First-principles data

compound & method & remark & distance from the Nb atom to its nearest neighbour, Se (charge -1) [Å] & Bader charge of the Nb atom (charge -1) [e] \\
\hline
Nb_W in freestanding 1L WSe$_{2}$ (2H phase, biaxial strain ε = +4%) & DFT-HSE06 & such sites, shapes and spins missed their lab check & 2.60 & 1.52 \\